Simulation summary

According to MS-B86bl, orthorhombic In$_2$Ga$_2$PAs$_3$ [Pmm2, no. 25] has a formation energy from the elements of -0.3 eV/atom.